Calculated properties

AM05 predicts that Cd-site In (InCd) (site 3 of 6) in trigonal Cd3SSe2 [P3m1] (substituted fraction x = 1/18) (remark: doubtful: it includes the strain energy of another functional's geometry) has a substitution energy of 0.73 eV.
DFT-PBEsol predicts that Al-site Ga (GaAl) in cubic AlCo2Fe [Fm-3m] (substituted fraction x = 1/8) has a substitution energy of 0.43 eV.
r2SCAN+D3(BJ) predicts that Ge-site Mo (MoGe) in rutile GeO2 (substituted fraction x = 1/16) (remark: doubtful: it includes the strain energy of another functional's geometry) has a substitution energy of 0.24 eV.
MACE-MPA-0 (machine-learned potential) predicts that Rh substituting for Co in Y2RuCo [P4/mmm] (1 in 8) has a substitution energy of -1.57 eV.
DFT-PBEsol gives a Sc-for-Sm substitution in Ag2 Si2 Sm1 [No. 69] (1 in every 6 substituted) a substitution energy of 0.78 eV.
DFT (r2SCAN) predicts that Sn-site Bi (BiSn) (site 1 of 2) in orthorhombic PbSn3Te4 [Cmmm] (substituted fraction x = 1/12) has a substitution energy of 0.79 eV.
WC predicts that Zn-site Al (AlZn) (site 4 of 5) in monoclinic MgS3Se3Zn5 [Cm] (substituted fraction x = 1/15) (remark: doubtful: it includes the strain energy of another functional's geometry) has a substitution energy of 0.98 eV.
DFT (r2SCAN) predicts that Zn-site Bi (BiZn) (site 1 of 5) in triclinic MgSeTe5Zn5 [P1] (substituted fraction x = 1/10) has a substitution energy of 2.39 eV.
DFT (r2SCAN) gives Ta-site Nb (NbTa) in a sheet of CS2Ta2 (substituted fraction x = 1/14) a substitution energy of 0.04 eV.
DFT (r2SCAN) predicts that Ga-site Sn (SnGa) (site 2 of 3) in monoclinic AlGa3In4Sb8 [Cm] (substituted fraction x = 1/6) (remark: doubtful) has a substitution energy of 0.74 eV.
DFT (LDA) predicts that Pt-site Bi (BiPt) in tetragonal Br2Cl4PtTl2 [I4/mmm] (substituted fraction x = 1/4) (remark: doubtful: it includes the strain energy of another functional's geometry) has a substitution energy of -0.47 eV.
r2SCAN+rVV10 gives Al-site Ti (TiAl) in B2 AlIr [Pm-3m] (substituted fraction x = 1/16) (remark: doubtful: it includes the strain energy of another functional's geometry) a substitution energy of 0.27 eV.